DFT results

compound & space group & case & method & result \\
\hline
NpRh$_{3}$ & R-3m & - & HSE06 & density of states N(E) averaged over approximately E$_{F}$ ± 0.4 eV 0.715 states/eV per atom; spin polarisation of the electronic states near the Fermi level 17.19 %; largest single-site spin moment (m$_{max}$) 2.875 μ_B \\
VW & Fd-3m & neutral C interstitial, 32-atom cell & r2SCAN+SOC & density of states N(E) averaged over approximately E$_{F}$ ± 0.4 eV 0.835 states/eV per atom \\
TaSn2SSe5 & P3m1 & neutral S-on-Se antisite (site 2 of 5), 36-atom cell & HSE06+D3(BJ) & density of states N(E) averaged over approximately E$_{F}$ ± 0.4 eV 0.197 states/eV per atom \\
Ru$_{8}$GeSi$_{7}$ & P4/mmm & substitutional Sb impurity at the Si site (SbSi) (site 5 of 5), 14.3% Sb substitution & optB88-vdW & density of states N(E) averaged over approximately E$_{F}$ ± 0.4 eV 0.281 states/eV per atom \\
Sc$_{4}$AlInSi$_{4}$ & P4/m & - & r²SCAN & density of states N(E) averaged over approximately E$_{F}$ ± 0.4 eV 0.366 states/eV per atom; polycrystalline shear modulus in the Voigt-Reuss-Hill approximation 67.93 GPa; Hill-averaged Young's modulus 166.4 GPa; ΔH$_{mix}$ relative to Sc$_{2}$AlSi$_{2}$ (P4/mbm) and Sc$_{2}$InSi$_{2}$ (P4/mbm) -2.654 meV per atom; ν (Hill average) 0.225; longitudinal sound velocity v$_{l}$ (polycrystalline) 6.917 km s⁻¹ \\
hcp Mg & P63/mmc & - & PBEsol & density of states N(E) averaged over approximately E$_{F}$ ± 0.4 eV 0.397 states/eV per atom \\
Ir2Pd2Co3NiSi4 & Fmm2 & - & r²SCAN & density of states N(E) averaged over approximately E$_{F}$ ± 0.4 eV 0.830 states/eV per atom; polycrystalline shear modulus in the Voigt-Reuss-Hill approximation 80.97 GPa; Hill-averaged Young's modulus 217.9 GPa; ΔH$_{mix}$ relative to IrPdNi$_{2}$Si$_{2}$ (P4mm) and IrPdCo$_{2}$Si$_{2}$ (P4mm) 17.93 meV per atom; ν (Hill average) 0.346; longitudinal sound velocity v$_{l}$ (polycrystalline) 5.688 km s⁻¹ \\
Li$_{2}$BaCd$_{2}$Si$_{2}$ & C2/m & - & PBEsol & density of states N(E) averaged over approximately E$_{F}$ ± 0.4 eV 0.259 states/eV per atom \\
Mn$_{3}$CdGe$_{2}$ & P6/mmm & - & HSE06 & density of states N(E) averaged over approximately E$_{F}$ ± 0.4 eV 0.436 states/eV per atom; spin polarisation of the electronic states near the Fermi level -25.23 %; polycrystalline shear modulus in the Voigt-Reuss-Hill approximation 37.26 GPa; Hill-averaged Young's modulus 91.25 GPa; elastic stiffness coefficient c$_{11}$ 100.0 GPa; elastic stiffness coefficient c$_{12}$ 17.70 GPa \\
MnIr$_{3}$Al$_{2}$ & P4/mmm & - & PBEsol & density of states N(E) averaged over approximately E$_{F}$ ± 0.4 eV 0.417 states/eV per atom; largest single-site spin moment (m$_{max}$) 3.393 μ_B \\
Ta$_{6}$FeGa$_{2}$ & P-62m & - & LAK & density of states N(E) averaged over approximately E$_{F}$ ± 0.4 eV 0.525 states/eV per atom \\
Ti3AuH3 & Pm-3n & Sb substituting for Au, 1 in 4 & HSE06 & density of states N(E) averaged over approximately E$_{F}$ ± 0.4 eV 0.332 states/eV per atom \\
CrAu$_{12}$In$_{3}$ & P4/mmm & neutral O interstitial defect (O$_{\mathrm{i}}$), 32-atom simulation cell & r²SCAN & density of states N(E) averaged over approximately E$_{F}$ ± 0.4 eV 0.328 states/eV per atom; spin polarisation of the electronic states near the Fermi level -0.34 %; cell spin magnetic moment 8.63 μ_B; largest single-site spin moment (m$_{max}$) 3.966 μ_B \\
Zr$_{3}$Te$_{2}$Se & Cmcm & - & LDA & density of states N(E) averaged over approximately E$_{F}$ ± 0.4 eV 0.514 states/eV per atom \\
Ti$_{2}$I$_{5}$Br & Amm2 & - & rev-vdW-DF2 & density of states N(E) averaged over approximately E$_{F}$ ± 0.4 eV 0.870 states/eV per atom \\
MgRh$_{2}$Bi$_{4}$ & R-3m & substitutional Ag impurity at the Mg site (AgMg), 1 of 4 replaced & HSE06 & density of states N(E) averaged over approximately E$_{F}$ ± 0.4 eV 0.458 states/eV per atom \\